With r2SCAN, we obtain for a (110)-oriented Heusler TiNi<sub>2</sub>Ga surface (8.2 Å thick film) a specific surface energy of 1.87 J/m².

With SOGGA, we obtain for a (110)-oriented ZrPbO<sub>4</sub> surface [#88] (5.5 Å thick film) (remark: doubtful: it includes the strain energy of another functional's geometry) a specific surface energy of 1.30 J/m².

With rev-vdW-DF2, we obtain for a (101)-oriented LaCr<sub>2</sub>P<sub>2</sub> surface [#139] (7.1 Å thick film) (remark: doubtful: it includes the strain energy of another functional's geometry) a specific surface energy of 1.72 J/m².

With SevenNet-0 (machine-learned potential), we obtain for a (010)-oriented Ru<sub>3</sub>GaAl<sub>2</sub> surface [#65] (6.3 Å thick film) a specific surface energy of 2.39 J/m².